compound, system, functional, Bader charge of the reacting Zr at the TS [e], Bader charge of the reacting F at the TS [e], Bader charge of the reacting B at the TS [e], Bader charge of the reacting C at the TS [e]
β-ZrF4(-111), "ligand transfer F* + B(CH3)3 → CH3* + BF(CH3)2, which hands CH3 to a top Zr atom (originally bonded to 6 F), 1.80 nm² cell", r²SCAN+rVV10, 2.78, -0.84, 2.16, -0.52